DFT results

[ωB97M-V//ωB97X-D3(BJ)] the gas-phase dissociation FeBr2(CO)2 → FeBr2(CO) + CO (remark: not checked against measurements): bond dissociation energy at 0 K = 0.51 eV
[r2SCAN-D4//ωB97X-D3(BJ)] the gas-phase dissociation Hf(iPr)Cl3 → Hf(iPr)Cl2 + Cl (remark: not checked against measurements): bond dissociation energy at 0 K = 5.46 eV
[r2SCAN-D4//ωB97X-D3(BJ)] gas-phase dissociation SiI(OMe)2 → Si(OMe)2 + I (remark: not checked against measurements): bond dissociation energy at 0 K = 1.63 eV
[B2GP-PLYP-D3(BJ)//ωB97X-D3(BJ)] gas-phase dissociation BH2(OiPr) → BH2 + OiPr (remark: not checked against measurements): bond dissociation energy at 0 K = 6.04 eV
[B2GP-PLYP-D3(BJ)//ωB97X-D3(BJ)] gas-phase dissociation MoO2(NMe2) → MoO2 + NMe2 (remark: not checked against measurements): bond dissociation energy at 0 K = 4.01 eV
[PBE0-D3(BJ)//ωB97X-D3(BJ)] the gas-phase dissociation AsH2Et → AsH2 + C2H5 (remark: not checked against measurements): bond dissociation energy at 0 K = 2.50 eV
[ωB97M-V//ωB97X-D3(BJ)] dissociation of TaO(OH)2 into Ta(OH)2 and O in the gas phase (remark: not checked against measurements; a ground state's spin is unsure): bond dissociation energy at 0 K = 7.64 eV
[ωB97M-V//ωB97X-D3(BJ)] the gas-phase dissociation CH3CHF2 → CH3CF2 + H, parent molecule: 1,1-difluoroethane (remark: not checked against measurements): bond dissociation energy at 0 K = 4.27 eV
[r2SCAN-D4//ωB97X-D3(BJ)] gas-phase dissociation Nb(NtBu)(NEt2)3 → Nb(NtBu)(NEt2)2 + NEt2 (remark: not checked against measurements): bond dissociation energy at 0 K = 3.33 eV
[ωB97M-V//ωB97X-D3(BJ)] unimolecular gas-phase decomposition of CF3CN to CF3 + CN, parent molecule: trifluoroacetonitrile (remark: not checked against measurements): bond dissociation energy at 0 K = 5.11 eV
[B2GP-PLYP-D3(BJ)//ωB97X-D3(BJ)] the gas-phase dissociation HfCp(OH)3 → Hf(OH)3 + Cp (remark: not checked against measurements): bond dissociation energy at 0 K = 4.25 eV
[ωB97M-V//ωB97X-D3(BJ)] gas-phase dissociation Nb(NtBu)(OH) → Nb(NtBu) + OH (remark: not checked against measurements; a ground state's spin is unsure): bond dissociation energy at 0 K = 4.88 eV
[ωB97M-V//ωB97X-D3(BJ)] the gas-phase dissociation IrF(CO)2 → Ir(CO)2 + F (remark: not checked against measurements): bond dissociation energy at 0 K = 4.54 eV
[B2GP-PLYP-D3(BJ)//ωB97X-D3(BJ)] dissociation of BiCl2 into BiCl and Cl in the gas phase (remark: not checked against measurements): bond dissociation energy at 0 K = 2.71 eV
[ωB97M-V//ωB97X-D3(BJ)] dissociation of FeOBr2 into FeBr2 and O in the gas phase (remark: not checked against measurements; unsure, as CCSD(T) disagrees): bond dissociation energy at 0 K = 1.87 eV
[r2SCAN-D4//ωB97X-D3(BJ)] the gas-phase dissociation SbF → Sb + F (remark: not checked against measurements): bond dissociation energy at 0 K = 4.21 eV
[ωB97M-V//ωB97X-D3(BJ)] gas-phase dissociation SiMe3(CH2tBu) → SiMe2(CH2tBu) + CH3 (remark: not checked against measurements): bond dissociation energy at 0 K = 3.97 eV
[ωB97M-V//ωB97X-D3(BJ)] the gas-phase dissociation IrHF3 → IrF3 + H (remark: not checked against measurements): bond dissociation energy at 0 K = 2.46 eV
[B2GP-PLYP-D3(BJ)//ωB97X-D3(BJ)] dissociation of CF3O into COF2 and F in the gas phase, parent molecule: trifluoromethoxy radical (remark: not checked against measurements): bond dissociation energy at 0 K = 0.95 eV
[ωB97M-V//ωB97X-D3(BJ)] dissociation of MoH(CO) into Mo(CO) and H in the gas phase (remark: not checked against measurements): bond dissociation energy at 0 K = 2.93 eV
[B2GP-PLYP-D3(BJ)//ωB97X-D3(BJ)] gas-phase dissociation VCl3(NMe2) → VCl3 + NMe2 (remark: not checked against measurements; spin-contaminated): bond dissociation energy at 0 K = 2.28 eV
[B2GP-PLYP-D3(BJ)//ωB97X-D3(BJ)] unimolecular gas-phase decomposition of SiCl3(OH) to SiCl3 + OH (remark: not checked against measurements): bond dissociation energy at 0 K = 5.46 eV
[CCSD(T)//ωB97X-D3(BJ)] splitting of WI(g) into atomic tungsten and atomic iodine (remark: not checked against measurements; includes a large, rough spin-orbit shift; a ground state's spin is unsure): bond dissociation energy at 0 K = 2.82 eV
[ωB97M-V//ωB97X-D3(BJ)] gas-phase dissociation SeCl(OiPr) → Se(OiPr) + Cl (remark: not checked against measurements): bond dissociation energy at 0 K = 2.62 eV
[PBE0-D3(BJ)//ωB97X-D3(BJ)] the gas-phase dissociation MgCl(NEt2) → MgCl + NEt2 (remark: not checked against measurements): bond dissociation energy at 0 K = 2.82 eV
[ωB97M-V//ωB97X-D3(BJ)] the gas-phase dissociation SiHClI → SiHI + Cl (remark: not checked against measurements): bond dissociation energy at 0 K = 3.23 eV
[ωB97M-V//ωB97X-D3(BJ)] gas-phase dissociation SH(NMe2) → SH + NMe2 (remark: not checked against measurements): bond dissociation energy at 0 K = 2.54 eV
[ωB97M-V//ωB97X-D3(BJ)] the gas-phase dissociation TaO(OH)3 → TaO(OH)2 + OH (remark: not checked against measurements): bond dissociation energy at 0 K = 5.49 eV
[ωB97M-V//ωB97X-D3(BJ)] dissociation of SiF(OH) into Si(OH) and F in the gas phase (remark: not checked against measurements): bond dissociation energy at 0 K = 6.59 eV
[PBE0-D3(BJ)//ωB97X-D3(BJ)] dissociation of RuO2F into RuO2 and F in the gas phase (remark: not checked against measurements): bond dissociation energy at 0 K = 4.06 eV
[B2GP-PLYP-D3(BJ)//ωB97X-D3(BJ)] the gas-phase dissociation Rh(EtCp)(CO)2 → Rh(EtCp)(CO) + CO (remark: not checked against measurements; a ground state's spin is unsure): bond dissociation energy at 0 K = 2.48 eV
[B2GP-PLYP-D3(BJ)//ωB97X-D3(BJ)] unimolecular gas-phase decomposition of GaCl2(OSiH3) to GaCl2 + SiH3O (remark: not checked against measurements): bond dissociation energy at 0 K = 4.51 eV